Calculated properties

Q: What does PBEsol+DMFT give for Co5Ni3Ag2 (space group P3m1)?
A: The largest lasting moment of a d shell in the paramagnet is 1.354 μB and the largest instantaneous moment of a d shell is 1.778 μB.

Q: What does PBEsol+DMFT give for the (10-10) intermetallic Ti2Cu3Al surface (space group P63/mmc) (film 4.3 angstroms in thickness)?
A: The largest lasting moment of a d shell in the paramagnet is 0.820 μB, the largest instantaneous moment of a d shell is 1.829 μB and the mass enhancement of the quasiparticles is 1.748.

Q: What does PBEsol+DMFT give for a Li dopant on a Zn site (Li_Zn) in intermetallic Ca2Rh3Zn (space group R-3m) (1 out of 4)?
A: The largest lasting moment of a d shell in the paramagnet is 0.155 μB and the largest instantaneous moment of a d shell is 1.095 μB.

Q: What does PBEsol+DMFT give for a neutral Cu vacancy in Co3CuN (space group Pm-3m) (35-atom cell)?
A: The largest lasting moment of a d shell in the paramagnet is 0.876 μB and the largest instantaneous moment of a d shell is 1.605 μB.

Q: What does PBEsol+DMFT give for a Fe dopant on a Mo site (Fe_Mo) (next to 4 Mo and 4 W) in intermetallic WMo3 (space group Fm-3m) (16.7% Fe-doped)?
A: The largest lasting moment of a d shell in the paramagnet is 1.692 μB and the largest instantaneous moment of a d shell is 2.289 μB.

Task: estimate the PBEsol+DMFT result for the (010) intermetallic Ti6VRh5 surface (space group Cmmm) (film 6.4 angstroms in thickness).
Answer: largest lasting moment of a d shell in the paramagnet 0.676 μB, largest instantaneous moment of a d shell 1.975 μB and mass enhancement of the quasiparticles 1.319

Task: estimate the PBEsol+DMFT result for neutral Nb on the Bi site (Nb_Bi) in BiNbO4 (bismuth niobium oxide) (space group I41/a) (24-atom host supercell).
Answer: largest lasting moment of a d shell in the paramagnet 1.765 μB and largest instantaneous moment of a d shell 2.051 μB

Task: estimate the PBEsol+DMFT result for a Nb dopant on a Zr site (Nb_Zr) (11-fold site) in intermetallic Hf2Zr7 (space group P-62m) (1 out of 21).
Answer: largest lasting moment of a d shell in the paramagnet 0.130 μB and largest instantaneous moment of a d shell 1.787 μB

Q: What does PBEsol+DMFT give for a (101) film of Mg2Pt4Pd2B (about 9 Å thick ({111} on the underlying cubic axes), with Ag for the outermost Mg)?
A: The largest lasting moment of a d shell in the paramagnet is 0.013 μB, the largest instantaneous moment of a d shell is 0.680 μB and the mass enhancement of the quasiparticles is 1.005.

Q: What does PBEsol+DMFT give for a Pd dopant on a Zn site (Pd_Zn) in wurtzite ZnO (1 out of 18)?
A: The largest lasting moment of a d shell in the paramagnet is 1.735 μB and the largest instantaneous moment of a d shell is 1.800 μB.

Q: What does PBEsol+DMFT give for the (001) intermetallic Fe3Ni4 surface (space group Immm) (film 8.7 angstroms in thickness)?
A: The largest lasting moment of a d shell in the paramagnet is 2.378 μB and the largest instantaneous moment of a d shell is 2.652 μB.

Task: estimate the PBEsol+DMFT result for a slab model of the (110) surface of intermetallic Ir2CoZn (~8 Å thick, outermost Co replaced by Fe).
Answer: largest lasting moment of a d shell in the paramagnet 2.387 μB and largest instantaneous moment of a d shell 2.648 μB

Task: estimate the PBEsol+DMFT result for L12 Pt3Cr.
Answer: largest lasting moment of a d shell in the paramagnet 3.508 μB and largest instantaneous moment of a d shell 3.756 μB

Task: estimate the PBEsol+DMFT result for a slab model of the (101) surface of intermetallic TaAu (~12 Å thick ({111} of the parent cubic lattice), outermost Ta replaced by V).
Answer: largest lasting moment of a d shell in the paramagnet 2.804 μB and largest instantaneous moment of a d shell 3.137 μB

Task: estimate the PBEsol+DMFT result for TaAlTiNaO6 (space group R3).
Answer: largest lasting moment of a d shell in the paramagnet 0.740 μB and largest instantaneous moment of a d shell 1.320 μB

Q: What does PBEsol+DMFT give for a Si dopant on a Mn site (Si_Mn) in C38-type AlMnGe (25% Si-doped)?
A: The largest lasting moment of a d shell in the paramagnet is 1.314 μB and the largest instantaneous moment of a d shell is 2.224 μB.